Fe2MnGe (P4/mmm) was studied in r²SCAN, where its distance between nearest iron atoms equals 2.55 Å and its distance between the nearest manganese and germanium atoms equals 2.55 Å.
The 99Ru nuclear gamma resonance (NGR) spectrum of MoRu intermetallic (C2/m, No. 12) was studied in r²SCAN, where its Ru Mössbauer isomer shift with respect to ruthenium metal equals 0.08 mm/s, its electric quadrupole interaction parameter eQV_zz for ruthenium equals 0.17 mm/s, its V_zz at the Ru nucleus equals 2.19 ×10²¹ V/m² and its asymmetry parameter η of the Ru EFG tensor equals 0.88.
C12H14CoLiN10O2 (C2/c) was studied in r2SCAN+rVV10, where its stiffness matrix element C46 equals -4.2 GPa.
potassium iron titanium selenide (KFeTiSe3) (P21/m, No. 11) was studied in r²SCAN, where its Fermi-level DOS projected onto Fe 3d orbitals (per eV per Fe atom) equals 0.51, its Fermi-level DOS projected onto Ti 3d orbitals (per eV per Ti atom) equals 0.81 and its Fermi-level DOS projected onto Se 4p orbitals (per eV per Se atom) equals 0.056.
Within r²SCAN, Y8Ge5Sb (I-4, No. 82) is found to have a formation energy from the elements of -1.0 eV per atom.
Within r²SCAN, MgAu2F12 (C2/c) is found to have an electron effective mass of 4.60 mₑ.
Within r²SCAN, Y4Mg3Ir intermetallic (P4/mmm, No. 123) is found to have a Fermi-level DOS projected onto Y 4d orbitals (per eV per Y atom) of 1.05 and a Fermi-level DOS projected onto Ir 5d orbitals (per eV per Ir atom) of 0.49.
Within r²SCAN, sodium gallium uranium oxide (NaGaUO5) (C2/c, No. 15) is found to have an average Bader charge of Na of 0.91 e, an average Bader charge of Ga of 1.96 e, an average Bader charge of U of 3.05 e and an average Bader charge of O of -1.18 e.